[DFT-HSE06] F_O in amorphous In-Zn oxide (In:Zn = 1:2), O site with nearest neighbors before doping at 1.92, 1.99, 2.08 Å (Zn) and 2.10 Å (In), E_C − E_F = 0, energies referred to ½F2 and ½O2 (remark: a learned potential made the glass; not checked against measurements; one site in one model): formation energy of the defect in the +1 charge state = -1.29 eV